DFT results

| compound | space group | case | theory | remark | calculated maximum gap around the Fermi energy [eV] | calculated energy gap between occupied and unoccupied states [eV] |
|---|---|---|---|---|---|---|
| PbSn₄SeTe₄ | Fmm2 | - | r²SCAN+rVV10 | - | 0.240 | 0.240 |
| MgZn₅S₃Se₃ | P3m1 | - | PBE+D3 | - | 1.883 | 1.883 |
| cadmium zinc indium oxide CdZnIn₄O₈ | I-4m2 | nitrogen on the oxygen site (NO) (next to 3 In and 1 Zn), substituted fraction x = 1/16 | revPBE | - | 0.670 | 0.000 |
| ordered W₀.₇₅Mo₀.₂₅Se₂ | P-6m2 | chromium on the tungsten site (CrW) (site 2 of 2), substituted fraction x = 1/9 | rev-vdW-DF2 | doubtful | 0.698 | 0.698 |